DFT results

1. Ti2C [Fd-3m], (001) surface, 8.6 Å film: PBE mean distance to the nearest neighbour 2.085 Å, distance between the film's outermost nuclei 6.623 Å, shortest distance between two atoms 2.073 Å
2. trigonal NiAuCu2In2(11-20) slab [P3m1], 8.8 Å film: PBEsol mean distance to the nearest neighbour 2.583 Å, distance between the film's outermost nuclei 7.396 Å, shortest distance between two atoms 2.481 Å
3. PbS, (110) thin film, about 8 Å thick, with Sn for the outermost Pb: rev-vdW-DF2 mean distance to the nearest neighbour 2.720 Å, height between the outermost atoms 6.308 Å, distance from a replaced site to the nearest atom of the rest of the film 2.695 Å
4. LiCd [Fd-3m], (111) surface, 11.2 Å film: LDA mean distance to the nearest neighbour 2.737 Å, distance between the film's outermost nuclei 10.08 Å, shortest distance between two atoms 2.634 Å
5. Hf2ZrSeS5, 2D sheet: PBEsol mean distance to the nearest neighbour 2.547 Å, height between the outermost atoms 3.067 Å, lattice constant a 6.280 Å, lattice constant b 10.88 Å, mean distance from Hf to its 6 nearest neighbours 2.554 Å, mean distance from Zr to its 6 nearest neighbours 2.570 Å
6. MgPbO2 [P4/nmm], (100) surface, 6.4 Å film: PBE mean distance to the nearest neighbour 2.071 Å, distance between the film's outermost nuclei 5.608 Å, shortest distance between two atoms 1.895 Å
7. Al3NPAs [P3m1], (11-20) surface, 3.7 Å film: r2SCAN mean distance to the nearest neighbour 2.084 Å, distance between the film's outermost nuclei 2.473 Å, shortest distance between two atoms 1.804 Å
8. tetragonal CaGaN(100) slab [P4/nmm], 7.1 Å film: PBEsol mean distance to the nearest neighbour 1.991 Å, distance between the film's outermost nuclei 5.209 Å, shortest distance between two atoms 1.795 Å
9. rhombohedral YbTlSSe(11-20) slab [R3m], 6.3 Å film: PBE mean distance to the nearest neighbour 2.800 Å, distance between the film's outermost nuclei 4.496 Å, shortest distance between two atoms 2.688 Å
10. rhombohedral BiI3, 2D sheet, 2 layers: r²SCAN+D3(BJ) mean distance to the nearest neighbour 3.089 Å, height between the outermost atoms 10.65 Å, mean spacing of the layers 7.031 Å
11. zinc-blende GaN(110) slab, 11.1 Å film: PBEsol mean distance to the nearest neighbour 1.913 Å, distance between the film's outermost nuclei 9.606 Å, shortest distance between two atoms 1.844 Å
12. body-centered cubic W(111) slab, 10.1 Å film: PBE mean distance to the nearest neighbour 2.611 Å, distance between the film's outermost nuclei 8.633 Å, shortest distance between two atoms 2.493 Å
13. monoclinic GeSiN2O(100) slab [P2_1], 4.8 Å film: PBEsol mean distance to the nearest neighbour 1.668 Å, distance between the film's outermost nuclei 3.296 Å, shortest distance between two atoms 1.614 Å
14. trigonal ordered CdSe0.5Te0.5(11-20) slab [P3m1], 6.8 Å film: PBE mean distance to the nearest neighbour 2.679 Å, distance between the film's outermost nuclei 5.068 Å, shortest distance between two atoms 2.603 Å
15. monoclinic Ru2CSi(100) slab [P2_1], 8.8 Å film: PBEsol mean distance to the nearest neighbour 2.068 Å, distance between the film's outermost nuclei 7.435 Å, shortest distance between two atoms 1.914 Å
16. CaF2, (010) thin film, about 7 Å thick, with Br for the outermost F: PBEsol mean distance to the nearest neighbour 2.318 Å, height between the outermost atoms 7.969 Å, distance from a replaced site to the nearest atom of the rest of the film 2.821 Å
17. orthorhombic W2Mo(010) slab [Fmmm], 8.9 Å film: PBEsol mean distance to the nearest neighbour 2.663 Å, distance between the film's outermost nuclei 6.544 Å, shortest distance between two atoms 2.655 Å
18. trigonal In3PSb2(11-20) slab [P3m1], 9.1 Å film: PBE mean distance to the nearest neighbour 2.711 Å, distance between the film's outermost nuclei 7.755 Å, shortest distance between two atoms 2.548 Å
19. monoclinic ordered Hf0.5Ti0.5O2(010) slab [Pc], 4.9 Å film: LDA mean distance to the nearest neighbour 1.886 Å, distance between the film's outermost nuclei 4.130 Å, shortest distance between two atoms 1.804 Å
20. AuAg3, (111) thin film, about 10 Å thick, with Cd for the outermost Ag: PBE mean distance to the nearest neighbour 2.929 Å, height between the outermost atoms 7.683 Å, distance from a replaced site to the nearest atom of the rest of the film 2.935 Å
21. rhombohedral ordered AlAs0.5Sb0.5(11-20) slab [R3m], 10.6 Å film: PBE mean distance to the nearest neighbour 2.522 Å, distance between the film's outermost nuclei 9.298 Å, shortest distance between two atoms 2.447 Å
22. cubic Au3Cu(111) slab [Pm-3m], 6.9 Å film: PBEsol mean distance to the nearest neighbour 2.747 Å, distance between the film's outermost nuclei 4.646 Å, shortest distance between two atoms 2.708 Å
23. hexagonal GaS [P-6m2], 2D sheet, 1 layer: PBE+D3(BJ) mean distance to the nearest neighbour 2.343 Å, height between the outermost atoms 4.641 Å, lattice constant a 3.587 Å
24. PtAu2Cu9 [P-3m1], (0001) surface, 12.8 Å film: PBEsol mean distance to the nearest neighbour 2.575 Å, distance between the film's outermost nuclei 10.79 Å, shortest distance between two atoms 2.553 Å
25. tetragonal Ti2Cu(001) slab [I4/mmm], 10.6 Å film: r2SCAN mean distance to the nearest neighbour 2.670 Å, distance between the film's outermost nuclei 8.624 Å, shortest distance between two atoms 2.667 Å
26. orthorhombic In3PAs2(100) slab [Imm2], 4.3 Å film: PBEsol mean distance to the nearest neighbour 2.531 Å, distance between the film's outermost nuclei 2.793 Å, shortest distance between two atoms 2.485 Å
27. SrAl4 [I4/mmm], (100) surface, 4.4 Å film: PBEsol mean distance to the nearest neighbour 2.810 Å, distance between the film's outermost nuclei 2.435 Å, shortest distance between two atoms 2.635 Å
28. SbNbTe4 [Pmn21], sheet, 2 layers: PBE+D3(BJ) mean distance to the nearest neighbour 2.874 Å, height between the outermost atoms 12.04 Å, mean spacing of the layers 7.260 Å
29. LaC2, (001) thin film, about 13 Å thick, with B for the outermost C: PBE mean distance to the nearest neighbour 1.765 Å, height between the outermost atoms 11.35 Å, distance from a replaced site to the nearest atom of the rest of the film 1.403 Å
30. tetragonal LaSbTe(100) slab [P4/nmm], 8.7 Å film: PBEsol mean distance to the nearest neighbour 3.039 Å, distance between the film's outermost nuclei 7.161 Å, shortest distance between two atoms 2.927 Å
31. tetragonal NiAgIn4(100) slab [I422], 10.2 Å film: PBE mean distance to the nearest neighbour 2.711 Å, distance between the film's outermost nuclei 8.874 Å, shortest distance between two atoms 2.643 Å
32. monoclinic Pt2Al9(001) slab [P2_1/c], 4.4 Å film: PBEsol mean distance to the nearest neighbour 2.464 Å, distance between the film's outermost nuclei 4.043 Å, shortest distance between two atoms 2.410 Å